DFT results

hexagonal MgRuO3 [P6322]
functional: MACE-MPA-0 (machine-learned potential)
C44: 41.19 GPa
highest phonon frequency at q = 0 for the cell used in the calculation: 636.1 cm⁻¹
Poisson's ratio νH in the Hill approximation: 0.321
longitudinal acoustic velocity (polycrystalline average): 6.218 km s⁻¹
vt (polycrystal): 3.193 km s⁻¹
Debye temperature from elastic constants: 473.4 K

Zr3Co2Cu [P4/mmm]
functional: MACE-MPA-0 (machine-learned potential)
C44: 23.08 GPa
Poisson's ratio νH in the Hill approximation: 0.394
longitudinal acoustic velocity (polycrystalline average): 4.546 km s⁻¹
vt (polycrystal): 1.902 km s⁻¹
Debye temperature from elastic constants: 250.6 K

trigonal Hf3GeCN [P-3m1]
functional: PET-OMAD-S (machine-learned potential)
C44: 120.4 GPa
Poisson's ratio νH in the Hill approximation: 0.263

hexagonal ZrW2 [P63/mmc]
functional: EAM (force field)
C44: 92.16 GPa
Poisson's ratio νH in the Hill approximation: 0.308
longitudinal acoustic velocity (polycrystalline average): 5.030 km s⁻¹
vt (polycrystal): 2.650 km s⁻¹
Debye temperature from elastic constants: 333.5 K

rhombohedral BaRhCu2 [R-3m]
functional: PET-OMAD-S (machine-learned potential)
C44: 9.26 GPa
Poisson's ratio νH in the Hill approximation: 0.344

InTiO2 [C2/m]
functional: MACE-MPA-0 (machine-learned potential)
C44: 28.51 GPa
Poisson's ratio νH in the Hill approximation: 0.340
longitudinal acoustic velocity (polycrystalline average): 5.419 km s⁻¹
vt (polycrystal): 2.670 km s⁻¹
Debye temperature from elastic constants: 359.4 K

tetragonal Y5Bi4Te [I4/m]
functional: PET-OMat-S (machine-learned potential)
C44: 17.50 GPa
Poisson's ratio νH in the Hill approximation: 0.267
longitudinal acoustic velocity (polycrystalline average): 3.473 km s⁻¹
vt (polycrystal): 1.959 km s⁻¹
Debye temperature from elastic constants: 205.7 K

trigonal SrIrGaO6 [P312]
functional: SevenNet-0 (machine-learned potential)
C44: 31.27 GPa
Poisson's ratio νH in the Hill approximation: 0.355
longitudinal acoustic velocity (polycrystalline average): 4.539 km s⁻¹
vt (polycrystal): 2.150 km s⁻¹
Debye temperature from elastic constants: 298.4 K

hexagonal Y3Pd3Ag2 [P63/mcm]
functional: PET-OMAD-S (machine-learned potential)
C44: 4.73 GPa
Poisson's ratio νH in the Hill approximation: 0.403

ZrNb4VIr2 [P-4m2]
functional: PET-MAD-S 1.6 (machine-learned potential)
C44: 54.30 GPa
highest phonon frequency at q = 0 for the cell used in the calculation: 292.3 cm⁻¹
mixing enthalpy with respect to P-4m2 ZrNb5Ir2 and P-4m2 ZrV5Ir2: 16.03 meV atom⁻¹
Poisson's ratio νH in the Hill approximation: 0.327
longitudinal acoustic velocity (polycrystalline average): 4.925 km s⁻¹
vt (polycrystal): 2.499 km s⁻¹

rhombohedral NiGaSnSiO6 [R3]
functional: PET-OMat-S (machine-learned potential)
C44: 60.51 GPa
highest phonon frequency at q = 0 for the cell used in the calculation: 691.5 cm⁻¹
Poisson's ratio νH in the Hill approximation: 0.303
longitudinal acoustic velocity (polycrystalline average): 6.440 km s⁻¹
vt (polycrystal): 3.426 km s⁻¹
Debye temperature from elastic constants: 524.1 K

hexagonal Mn3CdGe2 [P6/mmm]
functional: MACE-MPA-0 (machine-learned potential)
remark: doubtful: it relaxed to a cell whose proportions differ from the given one's by over 8%
C44: 54.45 GPa
Poisson's ratio νH in the Hill approximation: 0.232
longitudinal acoustic velocity (polycrystalline average): 4.732 km s⁻¹
vt (polycrystal): 2.795 km s⁻¹
Debye temperature from elastic constants: 359.5 K

tetragonal Ti3Au4Al [I4/mmm]
functional: PET-OMat-S (machine-learned potential)
C44: 66.50 GPa
Poisson's ratio νH in the Hill approximation: 0.398
longitudinal acoustic velocity (polycrystalline average): 3.820 km s⁻¹
vt (polycrystal): 1.570 km s⁻¹
Debye temperature from elastic constants: 205.3 K

tetragonal Ta4Mo5 [I4/mmm]
functional: EAM (force field)
C44: 102.8 GPa
Poisson's ratio νH in the Hill approximation: 0.322
longitudinal acoustic velocity (polycrystalline average): 5.157 km s⁻¹
vt (polycrystal): 2.640 km s⁻¹
Debye temperature from elastic constants: 345.7 K

tetragonal CaZnCl4 [I41/a]
functional: SevenNet-0 (machine-learned potential)
C44: 8.85 GPa
highest phonon frequency at q = 0 for the cell used in the calculation: 279.0 cm⁻¹
Poisson's ratio νH in the Hill approximation: 0.343
longitudinal acoustic velocity (polycrystalline average): 4.211 km s⁻¹
vt (polycrystal): 2.057 km s⁻¹
Debye temperature from elastic constants: 237.5 K

tetragonal PdPtGe [P4/nmm]
functional: MACE-MPA-0 (machine-learned potential)
C44: 5.46 GPa
Poisson's ratio νH in the Hill approximation: 0.439